Q: What does SevenNet-l3i5 (machine-learned potential) give for the neutral Te self-interstitial in CdHg4Mg2Te7 (#8) (42-atom cell, from the pure elements)?
A: The E_form is 1.08 eV.